First-principles data

According to ωB97M-V/SMD//B3LYP-D4 with no outer waters, aqueous [Hf(C2O4)2(OH)2(H2O)]²⁻ (pentagonal bipyramidal, singlet, ligand bound by 4 carboxyl O; ligand, in any protonation state: oxalate) has an ε_HOMO of -9.791 eV, a LUMO energy (may be a diffuse state) of 0.819 eV, a solvation free energy (continuum model) of -781.5 kJ/mol and an electric dipole moment μ (centre-of-mass origin) of 15.09 D.